DFT results

BH3 adsorbed on Ir(111), with a quarter layer of O in fcc hollows (2×2) (coverage 0.98 per nm², intact) was studied in r²SCAN+rVV10 (remark: at best metastable, as a reacted form is lower in r2SCAN+rVV10), where its shortest bond from adsorbate B to surface Ir equals 2.06 Å, its shortest bond from adsorbate H to surface Ir equals 1.68 Å and its largest change in B-H bond length on adsorption equals 0.185 Å.